DFT (r2SCAN) gives the (100) surface of TiCoSi (space group Pnma) (9.2 Å film) a N(E) within ~0.2 eV of EF of 0.699 states/eV per atom.
DFT-PBE predicts that an arsenic atom occupying a silicon lattice site (As_Si) (next to 4 Ir and 6 Si) in Co1 Ir2 Si6 (space group P-3m1, No. 164) (1 in 24) has a N(E) within ~0.4 eV of EF of 0.351 states/eV per atom.
DFT-PBE gives the (11-20) surface of Cd1 Se2 Zn1 (space group R3m, No. 160) (8.4 Å film) a surface energy γ of 0.25 J m⁻².
DFT-PBE predicts that the (11-20) surface of Al5 N2 P3 (space group R3m, No. 160) (7.2 Å film) has an E_vac − E_CBM of 3.86 eV.
HSE06@PBE predicts that a freestanding sheet of berndtite (SnS2) (space group P-3m1, No. 164) (4 layers) has an ionization energy of 7.16 eV. Experimentally, SnS2 (P-3m1) has an ionisation energy of 6.44 eV (single crystal, 300 K, slight surface contamination, possible band bending, XPS).
SevenNet-0 (machine-learned potential) gives a neutral Hg vacancy (site 1 of 3) in Cd3Hg3Se2Te4 (space group P3m1) (36-atom cell, from the pure elements) a defect formation enthalpy ΔHf of 0.96 eV.
PBE+D3(BJ) predicts that a freestanding sheet of S1 Se1 Zr1 (space group R3m, No. 160) (1 layer) has a cleavage energy of 0.42 J m⁻².
DFT-PBE predicts that the (11-20) surface of Al1 As1 In1 P1 (space group P3m1, No. 156) (6.2 Å film) has an average nearest-neighbor distance of 2.447 Å, a slab thickness between the outermost nuclei of 4.841 Å and a smallest interatomic separation of 2.341 Å.